DFT results

tetragonal MgHfZn(1 0 0) slab [P4/nmm], 9.6 Å film
functional: HSEsol+SOC
remark: doubtful: it includes the strain energy of another functional's geometry
γ_surf: 1.5 J/m2

tetragonal ZrPd4Zn5(1 1 0) slab [P4/mmm], 4.3 Å film
functional: PBEsol
γ_surf: 1.5 J/m2

orthorhombic ordered Hf0.5Zr0.375Ti0.125(0 1 0) slab [Pmn2_1], 12.6 Å film
functional: r2SCAN
γ_surf: 2.0 J/m2

orthorhombic BaCaCdPAs(1 1 0) slab [Cmc2_1], 12.7 Å film
functional: LDA
remark: doubtful: it includes the strain energy of another functional's geometry
γ_surf: 1.0 J/m2

cubic Sc2RuIr(1 1 0) slab [Fm-3m], 6.7 Å film
functional: r2SCAN+SOC
γ_surf: 2.3 J/m2

orthorhombic ScPd4Au(1 0 0) slab [Cmmm], 8.0 Å film
functional: PBEsol
γ_surf: 1.8 J/m2

orthorhombic Pd3Cu2In(0 1 0) slab [Cmmm], 18.5 Å film
functional: r2SCAN
γ_surf: 1.3 J/m2

rhombohedral CdHgSeTe(11-20) slab [R3m], 6.7 Å film
functional: r2SCAN
γ_surf: 0.2 J/m2

monoclinic Cd3HgSeTe3(0 1 0) slab [Cm], 9.1 Å film
functional: PET-OMAD-S (machine-learned potential)
γ_surf: 0.2 J/m2

rhombohedral Ir2CoPt(11-20) slab [R3m], 8.1 Å film
functional: vdW-DF2
remark: doubtful: it includes the strain energy of another functional's geometry
γ_surf: 2.0 J/m2

monoclinic BaCuCrTe3(0 1 0) slab [P2_1/m], 4.2 Å film
functional: optB88-vdW
remark: doubtful: it includes the strain energy of another functional's geometry
γ_surf: 0.5 J/m2

tetragonal Co4AgAl5(1 1 0) slab [P4/mmm], 8.0 Å film
functional: HISS
remark: doubtful: it includes the strain energy of another functional's geometry
γ_surf: 2.3 J/m2

IrPt8 [I4/mmm], (001) surface, 7.8 Å film
functional: optPBE-vdW
remark: doubtful: it includes the strain energy of another functional's geometry
γ_surf: 2.0 J/m2

rhombohedral Ba2Pt6GeAs(11-20) slab [R-3m], 10.0 Å film
functional: r2SCAN
γ_surf: 0.9 J/m2

trigonal Ba2Ag(10-10) slab [P-3m1], 4.1 Å film
functional: r2SCAN+SOC
γ_surf: 0.5 J/m2

tetragonal LaNi9In2(1 0 0) slab [P4/mbm], 8.2 Å film
functional: PBEsol
γ_surf: 2.0 J/m2